Calculated properties

compound & case & method & remark & result \\
\hline
H loss from adsorbed SiH₃Cl to give SiH₂Cl* and H* on the Co/Si termination of CoSi(100) after preadsorption of 4.3 PF₃/nm² & 1.17 nm² surface supercell & harmonic transition-state theory on rev-vdW-DF2 & this method missed its lab check on clean surfaces' barriers & log10 of the backward rate constant in s⁻¹ (300 °C, per site at unit coverages) 11.7; log10 of the reaction probability per collision from the gas (300 °C, if the layer doesn't block it) 0.0 \\
reaction Ru(EtCp)2* → Ru(cyclo[C(CHCH3)CHCHCHCH])(EtCp)* + H* on Ru(10-11) & - & harmonic transition-state theory on r2SCAN+rVV10//rev-vdW-DF2 & the same calculation in rev-vdW-DF2 missed its lab check on barriers; an adsorbate's ring lies on the surface, and has nearly left its metal & log10 of the backward rate constant in s⁻¹ (300 °C, per site at unit coverages) -17.4 \\
the reaction Al(C2H5)3Cl* + ZrCpCl2* → Zr(C2H5)CpCl2* + Al(C2H5)2Cl* on Al-terminated D023-ZrAl3(110) & - & harmonic transition-state theory on r2SCAN+rVV10//rev-vdW-DF2 & the same calculation in rev-vdW-DF2 missed its lab check on barriers; a bond is so stretched that an adsorbate may be little more than its pieces; further bonds break past the saddle & log10 of the backward rate constant in s⁻¹ (300 °C, per site at unit coverages) -1.8 \\
reaction RhO(MeCp)* → Rh(MeCp)* + O* on Rh(211) & - & harmonic transition-state theory on rev-vdW-DF2 & this method missed its lab check on barriers; an adsorbate's ring lies on the surface, and has nearly left its metal & log10 of the backward rate constant in s⁻¹ (300 °C, per site at unit coverages) 7.8 \\
step NH₃* → NH₂* + H* on N-precovered CsCl-type RuSi(110) (Ru/Si termination, 6.2 N nm⁻²) & 0.97 nm² surface supercell & harmonic transition-state theory on optB88-vdW//rev-vdW-DF2 & the same calculation in rev-vdW-DF2 missed its lab check on clean surfaces' barriers; the surface itself rearranges; an adsorbed state may be short-lived & log10 of the backward rate constant in s⁻¹ (300 °C, per site at unit coverages) 6.8 \\
reaction Si2H6* → 2 SiH3* on Ni-terminated δ-Ni2Si(100) (axes b < a < c) precovered with 2.9 CH2CHCH2 per nm² & 1.05 nm² surface supercell & harmonic transition-state theory on RPBE//rev-vdW-DF2 & the layer rearranges into a higher form than its reference, and a lower one may exist; only an estimate, as no saddle converged & log10 of the backward rate constant in s⁻¹ (300 °C, per site at unit coverages) 4.0; log10 of the reaction probability per collision from the gas (300 °C, if the layer doesn't block it) -6.9 \\
SiCl₃CH₃* → SiCl₂CH₃* + Cl* on Si/Ti-terminated Ti₅Si₃(0001) & - & harmonic transition-state theory on RPBE//rev-vdW-DF2 & the program warned about an electronic state; no saddle was found on the path & log10 of the backward rate constant in s⁻¹ (300 °C, per site at unit coverages) -11.9; log10 of the reaction probability per collision from the gas (300 °C) -5.6 \\
reaction of adsorbed MoOCl₄ with adsorbed SiI₃ to adsorbed MoOCl₃ and adsorbed SiClI₃ on Si-terminated hexagonal MoSi₂(10-11) & - & harmonic transition-state theory on RPBE//rev-vdW-DF2 & the surface itself rearranges; the path may rise further; only an estimate, as no saddle converged; further bonds break past the saddle & log10 of the backward rate constant in s⁻¹ (300 °C, per site at unit coverages) -2.0 \\